crystal, space group, system, functional, result
Rh3PtNi2Al6, P4mm, -1.5% biaxial strain in the (001) plane, r²SCAN, lattice parameter a 2.909 Å; c-axis lattice parameter 18.25 Å; ρ_calc 8.422 g cm⁻³; avg. NN distance r_NN 2.537 Å; minimum first-shell distance around Pt 2.660 Å; longest center-to-vertex distance in the Pt coordination polyhedron 3.226 Å
HfWSiPd, Pmmm, at 5 GPa, PBE, lattice parameter a 3.453 Å; lattice constant b 4.199 Å; c-axis lattice parameter 4.340 Å; ρ_calc 13.11 g cm⁻³; avg. NN distance r_NN 2.718 Å; minimum first-shell distance around W 2.718 Å